Calculated properties

[r2SCAN on HSE06 geometries] β-Ga2O3 in C2/m, monoclinic, (Li_i + N_O) complex, charge +1, spin 1/2, on the O site with 3 Ga at a mean 1.87 Å, about C1 symmetry, nucleus: Ga with 4 O at 1.82 to 1.88 Å, 3.41 Å from the atom with the most spin (remark: the isotropic part lacks core polarization; in a test radical the isotropic part was over 25% off the all-electron value): gallium-69 contact hyperfine constant = -7.99 MHz, anisotropic part (A∥ − a_iso)/2 of the ⁶⁹Ga hyperfine interaction = 0.42 MHz